- WMo3SSe7 (Pm), Fe substituting for Mo (site 1 of 3), 1 in 12: rVV10 substitution energy 2.27 eV
- HP2-SiS2 (P21/c), Cr substituting for Si (site 2 of 3), 1 in 12: PBEsol substitution energy 1.33 eV
- gamma-Sr2GeSe4, iodine substituting for selenium (I_Se) (3-fold site), 1/16 substitution: vdW-DF2 (remark: doubtful: it includes the strain energy of another functional's geometry) substitution energy 0.01 eV
- Pd6CrMg (Pmmm), vanadium substituting for chromium, 1/4 substitution: BEEF-vdW (remark: doubtful: it includes the strain energy of another functional's geometry) substitution energy -0.65 eV